Calculated properties

In3GaP3As [Cm, #8], -1.2% biaxial strain in the (001) plane | DFT-LDA | E_strain: 2.544 meV per atom | mean biaxial stress (tension positive): -1.468 GPa
TiMo3Si2C6 [P3m1, #156], +1.5% uniaxial strain along [0001], other dimensions held | MACE-MPA-0 (machine-learned potential) | E_strain: 1.900 meV per atom | axial stress under uniaxial loading (tensile positive): 3.337 GPa
Sc2InGaN4 [Amm2, #38], -3.6% uniaxial strain along [100], other dimensions held | PET-OMat-S (machine-learned potential) | E_strain: 13.53 meV per atom | axial stress under uniaxial loading (tensile positive): -8.729 GPa
Ag2CO3 [P21/m], +1.5% shear strain between [001] and [010] | r2SCAN meta-GGA | E_strain: 0.221 meV per atom | τ: 0.380 GPa